Computed values

With r²SCAN ΔSCF, we obtain for the Si–Al complex (Si_Ga–Al_Ga) in indium gallium zinc oxide (InGaZnO4) (P2/m) (Ga and Zn ordered in rows, charge +1, atom: Al with 4 O at 1.74 to 1.80 Å, part of the defect) (remark: such values missed their lab check, which had only other elements) a ΔE_B(Al 2p) relative to Al_Ga (q = 0) of 0.03 eV, an initial-state Al 2p binding-energy shift with respect to the Al_Ga defect with charge 0 of -0.03 eV and a core-hole screening contribution to the Al 2p binding-energy shift with respect to substitutional Al_Ga with charge 0 of 0.06 eV.
Calculations on the vacancy–F complex (V_O–F_O) in sapphire (aluminum(III) oxide) (charge +1, atom: Al with 4 O at 1.85 to 2.04 Å and 1 F at 1.99 Å, 1.7 Å from the defect) with HSE06 ΔSCF on r²SCAN geometries (remark: such values missed their lab check, which had only other elements) yield an Al 2p core-level shift relative to the perfect crystal of 0.17 eV.
Calculations on the Al–Al complex (Al_Zr–Al_Zr) in ordered Hf0.5Zr0.5O2 (Pc) (polar orthorhombic phase, Hf and Zr in alternate (001) planes, charge -2, atom: Al with 6 O at 1.85 to 2.20 Å, part of the defect) with HSE06 ΔSCF on r²SCAN geometries (remark: such values missed their lab check, which had only other elements) yield a ΔE_B(Al 2p) relative to Al_Hf (q = -1) of -0.53 eV.
With r²SCAN ΔSCF, we obtain for an Al atom (bonded to 5 O at 1.79 to 2.05 Å; 5.5 Å into the amorphous Al2O3 from the electrode's outer plane) in a stack of Al2O3 (amorphous) between the (110) faces of two tungsten electrodes (remark: atoms' shifts narrowly missed their lab check; one small model of the interface; the stack has a lower, rebuilt form; the shift's zero is unsure by a few tenths of an eV; the frozen core made Al's shifts 12% off in test molecules) an Al 2p peak shift toward higher binding energy from the average position in a-Al2O3 at 3 to 5.5 Å from the metal surface of 0.55 eV.
With PBEsol ΔSCF on HSE06 geometries, we obtain for an Al atom (bonded to 4 O at 1.78 to 1.83 Å; 2.2 Å from the defect's centre; 1.2 Å into the amorphous Al2O3 from the interface) at an O vacancy (charge +2; 0.4 Å into the amorphous Al2O3 from the interface) in a stack of bilayer of a-Al2O3 on top of a-InGaZnO4 (remark: atoms' shifts narrowly missed their lab check; one small model of the interface; includes a wider rearrangement of the stack; atoms move off their sites; the frozen core made Al's shifts 12% off in test molecules) a ΔE_B(Al 2p) referenced to the average line position inside the a-Al2O3 layer without the defect of 0.63 eV, an initial-state Al 2p CLS vs. the mean line of the defect-free a-Al2O3 interior of 0.86 eV and an Al 2p CLS, screening part (ref. mean line inside defect-free a-Al2O3) of -0.23 eV.
Calculations on a C-on-N substitution in aluminium nitride (AlN) (charge -1, atom: Al with 1 C at 1.89 Å and 3 N at 1.91 to 1.92 Å, 1.9 Å from the defect) with HSE06 ΔSCF on r²SCAN geometries (remark: such values missed their lab check, which had only other elements) yield an Al 2p core-level shift relative to the perfect crystal of -1.30 eV.
With LAK ΔSCF on r²SCAN geometries, we obtain for an Al atom (bonded to 3 O at 1.72 to 1.77 Å and 1 N at 1.88 Å; bonded to the added N; 2.6 Å into the amorphous Al2O3 from the electrode's outer plane) at interstitial N (1.0 Å outside the electrode's outer plane) in a stack of amorphous Al2O3 capacitor with TiN(001) electrodes and 5.2 excess O atoms per nm² (remark: atoms' shifts narrowly missed their lab check; one small model of the interface; the stack has a lower, rebuilt form; includes a wider rearrangement of the stack; atoms move off their sites; the frozen core made Al's shifts 12% off in test molecules) an E_B(Al 2p, with defect) − E_B(Al 2p, same atom without defect) of -0.63 eV.
Calculations on an Al atom (bonded to 4 O at 1.80 to 1.96 Å and 2 Mo at 2.70 to 2.78 Å; 1.6 Å from the defect's centre; 2.4 Å into the amorphous Al2O3 from the electrode's outer plane) at an O vacancy (1.2 Å outside the electrode's outer plane) in a stack of amorphous Al2O3 film with Mo(110) top and bottom electrodes and 6.2 × 10¹⁴ cm⁻² of extra oxygen with PBEsol ΔSCF on r²SCAN geometries (remark: atoms' shifts narrowly missed their lab check; one small model of the interface; the stack has a lower, rebuilt form; the shift's zero is unsure by a few tenths of an eV; the frozen core made Al's shifts 12% off in test molecules) yield an E_B(Al 2p) − ⟨E_B⟩(Al 2p in defect-free amorphous Al2O3, 3–5.5 Å from the metal) of -1.47 eV, an initial-state Al 2p binding-energy shift with respect to the mean peak position 3–5.5 Å from the metal in amorphous Al2O3 without the defect of -0.49 eV and a final-state component of the Al 2p CLS vs. the mean line in defect-free a-Al2O3 at 3–5.5 Å from the metal of -0.98 eV.
With PBEsol ΔSCF on HSE06 geometries, we obtain for an Al atom (bonded to 4 O at 1.78 to 1.92 Å; 2.1 Å from the defect's centre; 0.1 Å into the amorphous Al2O3 from the interface) at an O vacancy (charge +2; 0.6 Å into the amorphous ZrO2 from the interface) in a stack of bilayer of a-ZrO2 on top of a-Al2O3 (remark: atoms' shifts narrowly missed their lab check; one small model of the interface; includes a wider rearrangement of the stack; the frozen core made Al's shifts 12% off in test molecules) a ΔE_B(Al 2p) referenced to the average line position inside the a-Al2O3 layer without the defect of 1.24 eV, an initial-state Al 2p CLS vs. the mean line of the defect-free a-Al2O3 interior of 1.52 eV and an Al 2p CLS, screening part (ref. mean line inside defect-free a-Al2O3) of -0.28 eV.
Calculations on an Al atom (bonded to 4 O at 1.74 to 1.82 Å; 4.7 Å from the defect's centre; 1.9 Å into the amorphous Al2O3 from the interface) at interstitial H (charge +1; 1.9 Å into the amorphous SiO2 from the interface) in a stack of bilayer of a-Al2O3 on top of a-SiO2 with r²SCAN ΔSCF on HSE06 geometries (remark: atoms' shifts narrowly missed their lab check; one small model of the interface; the frozen core made Al's shifts 12% off in test molecules) yield an E_B(Al 2p, with defect) − E_B(Al 2p, same atom without defect) of 0.34 eV.
Calculations on an Al atom (bonded to 3 O at 1.78 to 1.88 Å and 1 N at 1.89 Å; 3.5 Å from the defect's centre; 0.9 Å into the amorphous Al2O3 from the interface at the N face (000-1) of Al0.25Ga0.75N) at an O vacancy (charge +2; 2.9 Å into the amorphous Al2O3 from the interface at the N face (000-1) of Al0.25Ga0.75N) in a stack of Al2O3/Al0.25Ga0.75N(0001) with HSE06 ΔSCF (remark: atoms' shifts narrowly missed their lab check; one small model of the interface; the glass has partly ordered; includes a wider rearrangement of the stack; atoms move off their sites; the frozen core made Al's shifts 12% off in test molecules) yield an E_B(Al 2p, with defect) − E_B(Al 2p, same atom without defect) of 1.58 eV.
With r²SCAN ΔSCF on HSE06 geometries, we obtain for an Al atom (bonded to 3 O at 1.68 to 1.73 Å; 2.0 Å from the defect's centre; 4.6 Å into the amorphous Al2O3 from the interface at the Ga face (0001) of GaN) at an O vacancy (charge +2; 4.8 Å into the amorphous Al2O3 from the interface at the Ga face (0001) of GaN) in a stack of Al2O3 on GaN(0001) (remark: atoms' shifts narrowly missed their lab check; one small model of the interface; the glass has partly ordered; includes a wider rearrangement of the stack; the frozen core made Al's shifts 12% off in test molecules; not converged with the cell's size) a ΔE_B(Al 2p) referenced to the average line position inside the a-Al2O3 layer without the defect of 1.54 eV.
Calculations on an Al atom (bonded to 5 O at 1.84 to 2.05 Å; 1.8 Å into the amorphous Al2O3 from the interface) in a stack of Al2O3/Ga-terminated GaAs(001) with HSE06 ΔSCF (remark: atoms' shifts narrowly missed their lab check; one small model of the interface; the frozen core made Al's shifts 12% off in test molecules) yield an Al 2p core-level shift with respect to the mean binding energy in the a-Al2O3 interior of 0.58 eV.
With HSE06 ΔSCF, we obtain for an Al atom (bonded to 4 O at 1.74 to 1.96 Å; 1.7 Å from the defect's centre; 3.4 Å into the amorphous Al2O3 from the interface) at an O vacancy (charge 0; 5.1 Å into the amorphous Al2O3 from the interface) in a stack of bilayer of a-Al2O3 on top of a-InGaZn4O7 (remark: atoms' shifts narrowly missed their lab check; one small model of the interface; the frozen core made Al's shifts 12% off in test molecules) an E_B(Al 2p, with defect) − E_B(Al 2p, same atom without defect) of -0.57 eV.
Calculations on an Al atom (bonded to 6 O at 1.84 to 2.07 Å; 5.1 Å into the amorphous Al2O3 from the interface) in a stack of non-crystalline Al2O3 on top of a single WSe2 monolayer with r²SCAN ΔSCF on HSE06+D3(BJ) geometries (remark: atoms' shifts narrowly missed their lab check; one small model of the interface; the frozen core made Al's shifts 12% off in test molecules) yield an Al 2p core-level shift with respect to the mean binding energy in the a-Al2O3 interior of 0.19 eV.
With r²SCAN ΔSCF, we obtain for an Al atom (bonded to 8 Ti at 2.75 to 3.11 Å and 2 Hf at 3.01 to 3.22 Å; in the electrode's outer plane) in a stack of amorphous HfO2 between Ti3AlC(001) electrodes (remark: atoms' shifts narrowly missed their lab check; one small model of the interface; the stack's own moments are left out; the frozen core made Al's shifts 12% off in test molecules) a relative Al 2p binding energy (mean line inside the electrode set to zero) of -0.25 eV.
With r²SCAN ΔSCF, we obtain for Al on Ge's site next to a vacancy of O in rutile GeO2 (P42/mnm) (charge +1, atom: Al with 5 O at 1.76 to 1.88 Å, part of the defect) (remark: such values missed their lab check, which had only other elements) a ΔE_B(Al 2p) relative to Al_Ge (q = -1) of 1.01 eV, an initial-state Al 2p binding-energy shift with respect to the Al_Ge defect with charge -1 of 1.01 eV and a core-hole screening contribution to the Al 2p binding-energy shift with respect to substitutional Al_Ge with charge -1 of 0.00 eV.
Calculations on an Al atom (bonded to 6 O at 1.84 to 1.99 Å; at the interface) in a stack of bilayer of a-HfO2 on top of a-Al2O3 with HSE06 ΔSCF (remark: atoms' shifts narrowly missed their lab check; one small model of the interface; the frozen core made Al's shifts 12% off in test molecules) yield an Al 2p core-level shift with respect to the mean binding energy in the a-Al2O3 interior of -0.42 eV.
Calculations on the Te–Al complex (Te_Si–Al_Si) in elemental silicon (Si) (charge +1, atom: Al with 3 Si at 2.39 to 2.40 Å and 1 Te at 2.69 Å, part of the defect) with r²SCAN ΔSCF (remark: such values missed their lab check, which had only other elements; one k-point can split like atoms by about 0.3 eV) yield a ΔE_B(Al 2p) relative to Al_Si (q = -1) of 1.32 eV, an initial-state Al 2p binding-energy shift with respect to the Al_Si defect with charge -1 of 1.25 eV and a core-hole screening contribution to the Al 2p binding-energy shift with respect to substitutional Al_Si with charge -1 of 0.07 eV.
With PBEsol ΔSCF on HSE06 geometries, we obtain for an Al atom (bonded to 4 O at 1.79 to 1.84 Å; 2.2 Å from the defect's centre; 4.6 Å into the amorphous Al2O3 from the interface) at an O vacancy (charge +2; 4.5 Å into the amorphous Al2O3 from the interface) in a stack of Al2O3/cation-terminated In0.5Ga0.5As(001) (remark: atoms' shifts narrowly missed their lab check; one small model of the interface; the alloy is an ordered stand-in; a final state kept from drawing electrons into an empty level; the frozen core made Al's shifts 12% off in test molecules) a ΔE_B(Al 2p) referenced to the average line position inside the a-Al2O3 layer without the defect of 1.36 eV, an initial-state Al 2p CLS vs. the mean line of the defect-free a-Al2O3 interior of 1.38 eV and an Al 2p CLS, screening part (ref. mean line inside defect-free a-Al2O3) of -0.02 eV.